{"formula": "gaseous NbCl3", "case": "name: niobium trichloride", "xc": "ωB97X-D3(BJ)", "shortest centre–ligand Nb–Cl bond distance [angstrom]": 2.266, "longest center-to-ligand Nb–Cl distance [angstrom]": 2.284, "Cl-Nb-Cl bond angle (min.) [°]": 111, "largest Cl–Nb–Cl bond angle [°]": 125}
{"formula": "the gas-phase protolysis BF3 + HCl → BClF2 + HF", "xc": "ωB97X-D3(BJ)", "B–Cl internuclear separation for the new bond in the first-listed product [angstrom]": 1.74, "MBO of the newly formed B–Cl bond in product 1": 1.30, "Hirshfeld atomic charge of boron in product 1 [e]": 0.34, "distance between the newly bonded H and F atoms in the second product [angstrom]": 0.93, "Mayer bond order between the newly bonded H and F atoms in the second product": 0.97}